Within HSE06, the (010) surface of HfNbCoSi2 [C2/m] (7.6 Å film) is found to have a calculated band gap of 0.00 eV.
The (100) surface of LiO3 [Imm2] (4.1 Å film) was studied in r²SCAN+rVV10, where its work function equals 5.36 eV.
Within r2SCAN, the (1 0 0) BaMg2PtAu surface [I4mm] (d_slab = 4.4 Å) (remark: doubtful) is found to have a density of states within about 0.2 eV of the Fermi level of 0.629 states/eV per atom.
Within r²SCAN+rVV10, Fe_{Ni} in MnRh4NiGa2 [P4/mmm] (1 in every 4 substituted) is found to have a density of states within about 0.4 eV of the Fermi level of 0.391 states/eV per atom, a spin polarisation near the Fermi level of -22.43 %, a net spin moment of the cell of 29.68 μB and a largest spin moment on one atom of 3.924 μB.
Within MS1, the (0 1 0) Ba2ThAg2Se5 surface [C2/m] (d_slab = 8.7 Å) is found to have an ionization potential of 4.75 eV.
Within HSE06, the (10-10) PdCu surface [R-3m] (d_slab = 9.3 Å) is found to have a work function of 4.78 eV.
Within HISS, Se substituting for Cl in a sheet of RuTlOCl4 (1 in 16) is found to have a density of states within about 0.4 eV of the Fermi level of 0.189 states/eV per atom.
In2GeTe [I-42d] was studied in HISS, where its calculated smallest direct gap equals 0.656 eV and its hole mass (harmonic mean over directions) equals 0.093 m_e.
Within HSE06, a neutral Se interstitial in Cd3Se2Te [I-4m2] (30-atom cell) is found to have a largest shift of a host atom of 1.165 Å.
the (1 0 0) Mg3MnO4 surface [I4/mmm] (d_slab = 8.5 Å) was studied in BEEF-vdW (remark: not the ground state), where its net moment equals 0.62 μB per atom.
A neutral Cr-on-Ni antisite in NiCr2Te4 [I41/amd] (28-atom cell, from the pure elements) was studied in LDA (remark: doubtful: it includes the strain energy of another functional's geometry), where its defect formation energy equals 0.68 eV.
Within r²SCAN+rVV10, Vac_{In}[0] (site 2 of 2) in MnIn2GeO6 [R3] (supercell size: 40 atoms) is found to have a net spin moment of the cell of 17 μB and a largest spin moment on one atom of 4.310 μB.
Within LDA, the (10-10) SrMg2Ag2Sn2 surface [R-3m] (d_slab = 6.8 Å) is found to have a work function of 3.65 eV.
Cl substituting for O (6-fold site) in Ca10Bi4O3 [I4/mmm] (1 in 6) was studied in LDA (remark: doubtful), where its density of states within about 0.4 eV of the Fermi level equals 0.501 states/eV per atom.
Within r²SCAN+rVV10, the (010) surface of Sc2Fe2CSn2 [C2/m] (5.1 Å film) is found to have a work function of 3.78 eV.
CsBr2F [P4/mmm] was studied in r2SCAN (remark: doubtful), where its hole mass (harmonic mean over directions) equals 1.987 m_e.
Within TM, Pd9Sn2Bi [P4/mmm] is found to have a density of states within about 0.4 eV of the Fermi level of 0.360 states/eV per atom.
The (100) surface of NbZnGa [P4/nmm] (3.7 Å film) was studied in r2SCAN, where its surface energy equals 1.87 J/m².
Vac_{Ta}[0] (site 1 of 2) in NaBa2Ta3O9 [P-3m1] (30-atom supercell, referenced to the pure elements) was studied in HSE06 (remark: doubtful: it includes the strain energy of another functional's geometry), where its defect formation energy equals 5.09 eV.
Within vdW-DF3-opt2, As_{Te} (site 1 of 2) in ordered Cd0.5Hg0.5Se0.25Te0.75 [Pmm2] (1 in every 12 substituted) (remark: doubtful: it includes the strain energy of another functional's geometry) is found to have a substitution energy of 1.02 eV.
Within r²SCAN+D3(BJ), a two-dimensional crystal of BaBi2O4 [R-3m] (2-layer) is found to have a hole mass (harmonic mean over directions) of 0.847 m_e.
the (1 0 0) IrRhGe4 surface [I41/amd] (d_slab = 8.3 Å) was studied in HSE06, where its calculated band gap equals 0.00 eV.
the (0 0 1) GeSi5 surface [P21/m] (H-terminated 9.5 Å slab) was studied in HSE06, where its calculated band gap equals 1.66 eV.
Within PBEsol, the (1 0 0) double perovskite SFRO surface [I4/m] (d_slab = 8.3 Å) (remark: doubtful) is found to have a work function of 3.99 eV.
Within rSCAN, Zr_{Sc}[0] (site 3 of 4) in Sc9ZrAl2 [P4/mmm] (24-atom supercell, referenced to the pure elements) (remark: doubtful: it includes the strain energy of another functional's geometry) is found to have a defect formation energy of 0.03 eV.
Within PET-OMat-S (machine-learned potential), Co2PtRh12 [I4/m] is found to have an elastic constant C44 of 162.3 GPa, a highest zone-centre vibration of the computed cell of 224.5 cm⁻¹, an energy of mixing from PtRh4 and CoRh4 in the I4/m structure of 0.115 meV/atom, a Poisson's ratio (Hill average) of 0.257, a longitudinal speed of sound in a polycrystal of 5.634 km/s and a transverse speed of sound in a polycrystal of 3.220 km/s.
the (10-11) VSn surface [P6/mmm] (d_slab = 7.6 Å) was studied in r²SCAN+SOC, where its calculated band gap equals 0.00 eV.
Within PBEsol, CaC6 [P63/mmc] is found to have an energy of formation of -0.11 eV per atom.
Within BEEF-vdW, Pd_{Pt}[0] in MgPt2Pd8 [P-1] (33-atom supercell, referenced to the pure elements) (remark: doubtful: it includes the strain energy of another functional's geometry) is found to have a defect formation energy of 0.02 eV.
Pt_{Ag} (4-fold site) in LaAg2Al2 [Cmme] (1 in every 12 substituted) was studied in HSE06, where its density of states within about 0.4 eV of the Fermi level equals 0.487 states/eV per atom.
Within r2SCAN, the (10-11) Ni6Ga8Al surface [R-3] (d_slab = 11.1 Å) is found to have a surface energy of 1.76 J/m².
Ba_{Zr} in zirconia [P42/nmc] (1 in every 16 substituted) was studied in PBE0, where its calculated widest gap near the Fermi level equals 6.210 eV and its calculated gap between filled and empty levels equals 6.210 eV. Measurements on undoped ZrO2 (tetragonal, P42/nmc) find a band gap of 5.8 eV.